Compound & Space group & Functional & √⟨u²⟩ per Cartesian component for Mn at 0 K [Å] & √⟨u²⟩ per Cartesian component for P at 0 K [Å] & √⟨u²⟩ per Cartesian component for S at 0 K [Å] \\
\hline
Mn2PS6 & P-31m & r²SCAN+rVV10 & 0.041 & 0.048 & 0.048 \\